FeAlGe (P4/nmm, No. 129), (001) surface, 5.5 Å film by AM05 (remark: doubtful: it includes the strain energy of another functional's geometry) => surface energy per unit area 1.54 J/m²
Zr3CuAl3Ge2 (P-62m, No. 189), neutral aluminum-site vacancy, 27-atom cell, from the pure elements by SevenNet-0 (machine-learned potential) => formation enthalpy 1.19 eV